monoclinic Pd₈AuIn₂ in C2/m, (001)-oriented surface, 18.1 Å thick film | GGA-PBEsol | surface energy: 1.63 J/m²
tetragonal RuIr₈ in I4/mmm, (110)-oriented surface, 11.5 Å thick film | HISS (remark: doubtful: it includes the strain energy of another functional's geometry) | surface energy: 3.66 J/m²
triclinic Ti₂TaNb₃ in P-1, (010)-oriented surface, 10.7 Å thick film | PET-OMat-S (machine-learned potential) | surface energy: 2.01 J/m²
orthorhombic YCoAl₂ in Cmcm, (001)-oriented surface, 14.0 Å thick film | MACE-MPA-0 (machine-learned potential) | surface energy: 1.58 J/m²